r2SCAN+D3(BJ) run on 2H-gallium arsenide, tellurium on the gallium site, 1 in 18 (remark: doubtful: it includes the strain energy of another functional's geometry) finished: ΔE_sub = 3.52 eV
HSE06 run on La3ScZn4 [P4/mmm], titanium on the scandium site, 1 in 4 finished: ΔE_sub = 0.91 eV